First-principles data

Compound  Space group  System  Method  Remark  Nearest-neighbour distance d_NN of Au (neighbour: Zr), charge -2 [Å]
ordered Hf₀.₅Zr₀.₅O₂  P2₁  Au interstitial (Auᵢ), chemically ordered alloy  HSE06  the guest may have taken a host atom's site; this charge state isn't settled  2.46